At the r²SCAN level, Sc₅Mn (space group C2/m, no. 12) shows a largest on-site spin moment (sphere-integrated) of 3.97 μB. According to r²SCAN, Li₂Co₁₂P₇ (space group P6̄, no. 174) has a largest on-site spin moment (sphere-integrated) of 0.96 μB.